DFT results

SevenNet-l3i5 (machine-learned potential) gives zirconium germanate in No. 125 a ΘD (elastic) of 529.6 K.

HSE predicts that Ra2TlTaO6 in No. 225 has a theoretical largest energy gap near the Fermi level of 3.714 eV and a theoretical highest occupied to lowest unoccupied eigenvalue gap of 3.714 eV.

HISS gives Ir_Pt in PtAgF4 in No. 69 (sublattice concentration 1/4) (remark: doubtful: it relaxed to a cell whose proportions differ from the given one's by over 8%) a N(E) within ~0.4 eV of EF of 0.000 states/eV per atom, a net spin magnetic moment per cell of 5 μB and a largest local spin magnetic moment μ_spin of 1.297 μB.

GGA-PBEsol gives As_Pt in A15 Mo3Pt in No. 223 (sublattice concentration 1/8) a substitution energy of -0.02 eV.

HSE predicts that LiP in P21/c (remark: doubtful: it includes the strain energy of another functional's geometry) has a ΔEf of -0.59 eV/atom.

r²SCAN predicts that Y2Ni2Al3Ga in No. 8 has a volume per atom of 17.6 Å³/atom.

PBEsol+D3(BJ) predicts that the (11-20) surface of SrSn2Ge2 in P-3m1 (9.6 Å film) (remark: doubtful: it includes the strain energy of another functional's geometry) has a surface energy σ of 0.84 J/m2.

r²SCAN gives La3ScAl4O12 in No. 229 a theoretical energy band gap of 2.80 eV.